DFT results

Ba₂SbNbO₆ (Amm2, #38) | HSE06@PBE | calculated band-gap energy 1.65 eV
BiSbSe2Te, sheet, +1.5% biaxial strain in its plane | DFT (PBEsol) | mean distance to the closest neighbouring atom 2.899 angstrom | z_max − z_min of the atomic positions 7.071 angstrom | shortest Sb nearest-neighbour distance 2.815 angstrom | maximum distance from Sb to its first-shell neighbors 3.142 angstrom